Simulation summary

* tetragonal GeSiO4 [P-421m, no. 113], +0.8% (001) biaxial strain: AM05 computed Eg 3.07 eV
* Ag2ZnSiS2Se2 [C2]: HSE computed Eg 1.90 eV